First-principles data

Ca3Pd2C12 [P6/mmm, #191] by r²SCAN => net magnetic moment μ 0.00 μB/atom
In3Te2Se [C2/m, #12] by r²SCAN => net magnetic moment μ 0.00 μB/atom
KBa23Co7O36(NO4) [C2, #5] by r2SCAN+U => net magnetic moment μ 0.07 μB/atom
Zn20Ge2Si18AsN39 [P1, #1] by r²SCAN => net magnetic moment μ 0.00 μB/atom
MnZr4N5 [I4/m] by r²SCAN => net magnetic moment μ 0.00 μB/atom
MgWN2 [P63mc, #186] by r²SCAN => net magnetic moment μ 0.00 μB/atom
ThSe2 [P-3m1] by r2SCAN+rVV10 => net magnetic moment μ 0.00 μB/atom
NbWO4 [Pbcn, #60] by r2SCANh (remark: the magnetic order is undecided) => net magnetic moment μ 0.00 μB/atom
ThNbN3 [Pnma, #62] by HSE06 => net magnetic moment μ 0.00 μB/atom
Cu2BeSiS4 [I-4, #82] by r2SCAN+rVV10 => net magnetic moment μ 0.00 μB/atom
Y2AuAlO5 [P-6m2, #187] by r²SCAN => net magnetic moment μ 0.00 μB/atom
CsSc4Se6 [Pmm2, #25] by r²SCAN => net magnetic moment μ 0.00 μB/atom